DFT results

Crystal; Symmetry; System; Functional; Remark; Result; experiment
SrCaAu₂P₂; Imm2; -; LDA; -; volume 21 Å³ per atom; -
antiperovskite La₃InO; -; -; LDA; -; volume 24 Å³ per atom; -
Ti₃S₂Te₄; P3m1; at 6 GPa; HSE06; -; calculated band gap 0.0 eV; -
Al₂InGaAsSb₃; Amm2; -; HISS+SOC; -; calculated band gap 0.1 eV; -
TiTaMoRh; F4̄3m; -; PBEsol; -; bulk modulus 232 GPa; -
Ru₂Co; P6₃/mmc; -; optPBE-vdW; -; calculated band gap 0.0 eV; -
W₂O₃; P6₃/mmc; -; r²SCAN+D3(BJ); -; energy of formation -1.2 eV per atom; -
Zn₄S₂SeTe; Cm; -; r²SCAN; -; bulk modulus 65 GPa; -
TiAlNb₂O₈; C222; -; vdW-DF2; -; density of states within about 0.4 eV of the Fermi level 0.609 states/eV per atom; -
Ta2Ni2Sn; Cmmm; -; WC; -; density of states within about 0.2 eV of the Fermi level 0.667 states/eV per atom; -
Mg₃Zr₂TiN₆; C2/m; -; r²SCAN-L; -; volume 11 Å³ per atom; -
LaLuCo₂Si₂; Imma; -1.2% [100] uniaxial strain; r²SCAN; doubtful: the gap is so narrow that the bands may be crossed or inverted; calculated band gap 0.0 eV; -
Pd3Cu5; Cmmm; +2.4% uniaxial strain along [001], other dimensions held; r²SCAN; -; lowest optical phonon at the zone centre (negative if imaginary) 62.70 cm⁻¹; -
In₅GaN₆; P2/m; -; PBEsol; -; bulk modulus 182 GPa; -
Cs₄BaSr₃Bi₄; I4̄2m; -; r²SCANh; -; calculated smallest direct gap 1.508 eV; -
Hf2CuAl; Amm2; -; vdW-DF3-opt2; -; "density of states within about 0.2 eV of the Fermi level 1.040 states/eV per atom; mean Fermi velocity 2.652 10⁵ m/s"; -
Li2RuBr6; R-3; -; TM; -; net moment 0.2 μB per atom; -
In₃Ga₂P₂Sb₃; C2; +1.6% (010) biaxial strain; evGW@r²SCAN; -; calculated band gap 0.7 eV; -
KN₃; R3̄m; -; PET-OMAD-S (machine-learned potential); -; energy of formation -0.3 eV per atom; KN3 (I4/mcm): formation enthalpy -0.33 kcal/mol
ordered Cd₀.₇₅Zn₀.₂₅Se; R3m; at 1 GPa; PBEsol; without LO-TO splitting; top optical phonon 226 cm⁻¹; -
InGaAl₂O₆; R3m; -; r²SCAN; -; "lattice constant a 3.156 Å; lattice constant c 35.80 Å; density 5.395 g/cm³; mean distance to the nearest neighbour 1.929 Å"; -
CdBe3Te4; Pmm2; -; PET-OMat-S (machine-learned potential); without LO-TO splitting; top optical phonon 490 cm⁻¹; -
KInC₂O₆; R3̄; -; HSE12s; -; calculated band gap 5.8 eV; -
Ag₃As₁₁; Cm; -; r²SCAN; -; lowest optical phonon at the zone centre (negative if imaginary) 37.60 cm⁻¹; -
TiAgAl₃; P3m1; -; r²SCAN; -; volume 18 Å³ per atom; -
PbLaAuSeTe₂; Cmcm; -; r²SCAN; -; calculated smallest direct gap 1.047 eV; -
Ta₂Mn₂Ir₃Rh; Fmmm; -; PBEsol; -; bulk modulus 280 GPa; -
La2Te2S; R-3m; -; HSE06+D3(BJ); -; lowest optical phonon at the zone centre (negative if imaginary) 47.80 cm⁻¹; -
Sr₆Bi₃IBr₂; C2/m; +3% (001) biaxial strain; r²SCAN; -; "energy relative to the unstrained cell 9.877 meV/atom; mean in-plane stress, positive in tension 1.303 GPa"; -
CsGaAsH; P3m1; -; LAK; -; volume 26 Å³ per atom; -
AuSiAs; R3m; +1.5% [112̄0] uniaxial strain; PBEsol; doubtful; "mean electronic relative permittivity 13.39; long-wavelength refractive index (mean over directions) 3.660"; -
Ba₂Cd₂Cu₄ZnHg; C222; -; LDA; doubtful: it includes the strain energy of another functional's geometry; energy of mixing from BaCdCu2Zn and BaCdCu2Hg in the I-4m2 structure -1.279 meV/atom; -